How well do first-principles methods describe rock-salt ScC (Fm-3m)?

Density: calculated: PBE 3.69 g/cm³; r2SCAN+rVV10 3.72 g/cm³; r2SCAN 3.69 g/cm³; PBEsol 3.792 g/cm³ | expt.: 3.59 g/cm³
Band gap: calculated: PBEsol 0.00 eV; r2SCAN+rVV10 0.00 eV; rVV10 0.00 eV; BLYP 0.00 eV; rSCAN 0.00 eV; r2SCAN+D3(BJ) 0.00 eV; WC 0.00 eV; r2SCAN 0.00 eV; PW91 0.00 eV; optB88-vdW 0.00 eV; PBE 0.00 eV; LDA 0.00 eV | expt.: 0 eV (a metal, no gap)